| compound | space group | method | refractive index extrapolated to infinite wavelength | ε∞ | n(589 nm) | double refraction at long wavelengths | optical birefringence at 589 nm | Abbe's number |
|---|---|---|---|---|---|---|---|---|
| monoclinic LiAlF4 (lithium tetrafluoroaluminate) | C2/c | r2SCAN shifted to the HSE06 gap | 1.32 | 1.75 | 1.33 | 0.006 | 0.006 | 140 |